Compound & Space group & Case & measured & Theory & Remark & Result \\
\hline
BaNaHTe & #187 & - & - & r2SCAN+rVV10 & - & formation energy from the elements -1.17 eV/atom \\
PdAcSi$_{3}$ & #107 & - & - & r2SCAN & - & formation energy from the elements -0.68 eV/atom \\
Zn2TeSe & P-4m2 & (100) surface & - & r2SCAN+rVV10 & - & ionization potential (semilocal DFT) 5.50 eV; χ (semilocal DFT) 3.99 eV \\
O3-ScNaO$_{2}$ & - & - & - & r2SCAN & - & calculated E$_{g}$ (direct) 5.25 eV \\
PaCsF$_{6}$ & #67 & - & - & r2SCAN & - & magnetic moment per atom 0.00 μB/atom \\
MoReSi3 & P4/nmm & - & - & r2SCAN & - & ρ 9.13 g/cm³; decomposition energy (negative if stable) 61 meV atom⁻¹; crystal binding energy relative to isolated atoms 5.77 eV/atom; DOS at E$_{F}$ 0.28 per eV per atom \\
Al$_{2}$BeO$_{4}$ & #227 & - & - & r2SCAN+rVV10 & - & magnetic moment per atom 0.00 μB/atom \\
TlF & #129 & (110)-oriented surface & - & r2SCAN+rVV10 & - & E$_{surf}$ 0.28 J/m² \\
Ir(111) (T = 250 °C, p = 100 Pa) & - & - & - & VASP (RPBE) & - & energy of the most favorable exchange with the second layer 0.00 eV; activation barrier for the O + H reaction 1.23 eV; E$_{a}$(OH + H) 0.87 eV; log10 of the cleaning time in s -1.21 \\
silicon-on-SiGe stack (SiGe strain: −1%) & - & - & - & VASP (LAK) & positive if it keeps its carrier in the second material & valence band offset 0.381 eV; conduction band offset (CBO) -0.302 eV \\
TlAc2I2 & R-3m & - & - & rev-vdW-DF2 & - & volume 42.4 A^3/atom \\
SnZrS$_{3}$ & #62 & - & density = 4.302 g/cm³ (orthorhombic, calculated from X-ray cell) & r2SCAN+rVV10 & - & ρ 4.24 g/cm³; decomposition energy (negative if stable) -15 meV atom⁻¹; crystal binding energy relative to isolated atoms 5.04 eV/atom \\